DFT results

When an orthorhombic (Pca2_1) Hf₀.₅Zr₀.₅O₂(001) ferroelectric capacitor with Ti-terminated TiN(111) electrodes at zero bias (8 cation planes thick, ordered alloy, rock-salt TiN strained to fit the film, abrupt single-domain model, polarization counted from cubic fluorite, with W in place of all the outermost cations and 1 O added for each outermost cation at its top interface, polarized toward the top interface) is calculated with PBEsol on r²SCAN+rVV10 geometries (remark: the same calculation in HSE06 missed its lab check; sensitive to spin), the Φn (P pointing away from the interface) is 0.89 eV, the electron barrier height for polarization directed toward the interface is 2.03 eV, the hole Schottky barrier height with polarization pointing away from the interface is 3.21 eV and the hole injection barrier at the electrode to which the polarization points is 2.07 eV. We ran PBEsol with a finer k-mesh on r²SCAN+rVV10 geometries on (001)-oriented polar orthorhombic Hf₀.₅Zr₀.₅O₂ (space group Pca2_1) between short-circuited (110)-oriented tungsten electrodes (8 cation planes thick, ordered alloy, bcc W strained to fit the film, abrupt single-domain model, polarization counted from cubic fluorite, with Hf in place of all the outermost cations at its top interface, polarized away from the top interface) (remark: the same calculation in HSE06 missed its lab check) and found that its Φn (P pointing away from the interface) is 1.25 eV, its electron barrier height for polarization directed toward the interface is 1.78 eV, its hole Schottky barrier height with polarization pointing away from the interface is 2.80 eV and its hole injection barrier at the electrode to which the polarization points is 2.27 eV. When a wurtzite Zn₀.₆₇Mg₀.₃₃O(0001) film sandwiched between Ti-terminated TiC(111) electrodes under short-circuit conditions (monodomain film with 8 cation planes, chemically ordered with the minority cation in zigzag chains, lattice mismatch taken up by straining the rocksalt TiC) is calculated with LDA on r²SCAN+rVV10 geometries (remark: the same calculation in HSE06 missed its lab check; the electrode is strained by up to 6.1%; an interface reacted; carriers spilled into the film in r2SCAN+rVV10, so barriers and fields reflect a pinned band edge, not the interface), the Φn (P pointing away from the interface) is -1.02 eV, the electron barrier height for polarization directed toward the interface is -0.05 eV, the hole Schottky barrier height with polarization pointing away from the interface is 2.66 eV and the hole injection barrier at the electrode to which the polarization points is 1.69 eV. When (001)-oriented polar orthorhombic ZrO₂ (space group Pca2_1) between short-circuited (110)-oriented molybdenum electrodes (10 cation layers in the film, Mo (bcc, Im-3m) strained to the film's in-plane lattice, sharp-interface monodomain model, P defined with respect to cubic fluorite) is calculated with RPBE on r²SCAN+rVV10 geometries (remark: the same calculation in HSE06 missed its lab check), the Φn (P pointing away from the interface) is 1.25 eV, the electron barrier height for polarization directed toward the interface is 1.23 eV, the hole Schottky barrier height with polarization pointing away from the interface is 2.69 eV and the hole injection barrier at the electrode to which the polarization points is 2.71 eV. We ran RPBE on r²SCAN+rVV10 geometries on a shorted capacitor of tetragonal (P4mm) BaTiO3 (001) between Fe(001) electrodes (16 cation planes thick, ending in TiO2 below and BaO above, bcc Fe strained to fit the film, abrupt single-domain model, polarized away from the top interface, reached by spontaneous reversal from the opposite polarity) (remark: the same calculation in HSE06 missed its lab check; carriers spilled into the film in r2SCAN+rVV10, so barriers and fields reflect a pinned band edge, not the interface) and found that its Φn (P pointing away from the interface) is -0.11 eV, its electron barrier height for polarization directed toward the interface is -0.16 eV, its hole Schottky barrier height with polarization pointing away from the interface is 2.02 eV and its hole injection barrier at the electrode to which the polarization points is 2.07 eV. We ran PBEsol on r²SCAN+rVV10 geometries on tetragonal PbTiO₃ (001) (space group P4mm) grown on SrO-terminated SrRuO₃(001) and capped by SrO-terminated SrVO₃(001), in short circuit (17 cation planes thick, ending in TiO2, cubic perovskite SrRuO3 and cubic perovskite SrVO3 strained to fit the film, abrupt single-domain model, polarized away from the top interface, reached by spontaneous reversal from the opposite polarity) (remark: the same calculation in HSE06 missed its lab check; carriers spilled into the film in r2SCAN+rVV10, so barriers and fields reflect a pinned band edge, not the interface) and found that its Φn (P pointing away from the interface) is 0.79 eV, its electron barrier height for polarization directed toward the interface is -0.26 eV, its hole Schottky barrier height with polarization pointing away from the interface is 0.82 eV and its hole injection barrier at the electrode to which the polarization points is 1.87 eV. We ran RPBE on r²SCAN+rVV10 geometries on a short-circuited Mo(110)/wurtzite Al₀.₆₇Sc₀.₃₃N(0001)/Mo(110) capacitor (8 cation planes thick, ordered alloy with zigzag chains of the rarer cation, bcc Mo strained to fit the film, abrupt single-domain model, with Al in place of the metal of the electrode's first plane at its top interface, polarized away from the top interface) (remark: the same calculation in HSE06 missed its lab check; an electrode reconstructed) and found that its Φn (P pointing away from the interface) is 0.62 eV, its electron barrier height for polarization directed toward the interface is 1.32 eV, its hole Schottky barrier height with polarization pointing away from the interface is 2.45 eV and its hole injection barrier at the electrode to which the polarization points is 1.76 eV. We ran RPBE on r²SCAN+rVV10 geometries on a wurtzite Al₀.₇₅Y₀.₂₅N(0001) film sandwiched between Zr-terminated ZrN(111) electrodes under short-circuit conditions (8-cation-layer film, minority cations ordered in zigzag chains, NaCl-type ZrN electrodes strained to the film's lattice, monodomain, sharp interfaces) (remark: the same calculation in HSE06 missed its lab check; carriers spilled into the film in r2SCAN+rVV10, so barriers and fields reflect a pinned band edge, not the interface) and found that its Φn (P pointing away from the interface) is -0.52 eV, its electron barrier height for polarization directed toward the interface is 1.08 eV, its hole Schottky barrier height with polarization pointing away from the interface is 3.36 eV and its hole injection barrier at the electrode to which the polarization points is 1.76 eV. When an orthorhombic (Pca2_1) HfO₂(001) ferroelectric capacitor with Ti-terminated TiN(111) electrodes at zero bias (8 cation planes thick, rock-salt TiN strained to fit the film, abrupt single-domain model, polarization counted from cubic fluorite, with 1/2 O removed for each outermost cation at its top interface, polarized toward the top interface) is calculated with spin-polarized r²SCAN+rVV10 on geometries relaxed without spin (remark: the same calculation in HSE06 missed its lab check; electrons in the film probably pin an interface's barrier), the Φn (P pointing away from the interface) is 0.99 eV, the electron barrier height for polarization directed toward the interface is 0.33 eV, the hole Schottky barrier height with polarization pointing away from the interface is 3.94 eV and the hole injection barrier at the electrode to which the polarization points is 4.60 eV. When (111)-oriented polar orthorhombic Hf₀.₅Zr₀.₅O₂ (space group Pca2_1) between short-circuited (0001)-oriented ruthenium electrodes (6 cation planes thick, ordered alloy, hcp Ru strained to fit the film, abrupt single-domain model, polarization counted from cubic fluorite, with Hf in place of all the outermost cations at its top interface, polarized away from the top interface) is calculated with HSE06 band edges on the r²SCAN+rVV10 line-up (remark: this method missed its lab check), the Φn (P pointing away from the interface) is 2.18 eV, the electron barrier height for polarization directed toward the interface is 2.46 eV, the hole Schottky barrier height with polarization pointing away from the interface is 3.57 eV and the hole injection barrier at the electrode to which the polarization points is 3.28 eV. When FE Hf₀.₅Zr₀.₅O₂(001) (Pca2_1) between Si-terminated CoSi₂(001) plates with no voltage across them (8 cation planes thick, ordered alloy, fluorite-type CoSi2 strained to fit the film, abrupt single-domain model, polarization counted from cubic fluorite, with 1/2 F added for each outermost cation at its top interface, polarized away from the top interface) is calculated with PBEsol on r²SCAN+rVV10 geometries (remark: the same calculation in HSE06 missed its lab check; the electrode is strained by up to 5.1%; an electrode reconstructed), the Φn (P pointing away from the interface) is 1.28 eV, the electron barrier height for polarization directed toward the interface is 1.33 eV, the hole Schottky barrier height with polarization pointing away from the interface is 2.73 eV and the hole injection barrier at the electrode to which the polarization points is 2.69 eV. When a wurtzite Al₀.₈₆B₀.₁₄N(0001) film sandwiched between Si-terminated NiSi₂(111) electrodes under short-circuit conditions (film 8 cation layers thick, zigzag-chain ordering of the rarer cation, CaF2-type NiSi₂ coherently strained to the film, abrupt monodomain model) is calculated with PBEsol on r²SCAN+rVV10 geometries (remark: the same calculation in HSE06 missed its lab check; the electrode is strained by up to 5.8%; an electrode reconstructed), the Φn (P pointing away from the interface) is 1.75 eV, the electron barrier height for polarization directed toward the interface is 2.37 eV, the hole Schottky barrier height with polarization pointing away from the interface is 2.75 eV and the hole injection barrier at the electrode to which the polarization points is 2.14 eV. When a shorted capacitor of wurtzite Al0.67Sc0.33N (0001) on Mo(110) and under W(110) (8 cation planes thick, ordered alloy with zigzag chains of the rarer cation, bcc Mo and bcc W strained to fit the film, abrupt single-domain model, polarized away from the top interface) is calculated with r²SCAN+rVV10 (remark: the same calculation in HSE06 missed its lab check), the Φn (P pointing away from the interface) is 0.96 eV, the electron barrier height for polarization directed toward the interface is 1.42 eV, the hole Schottky barrier height with polarization pointing away from the interface is 2.37 eV and the hole injection barrier at the electrode to which the polarization points is 1.92 eV.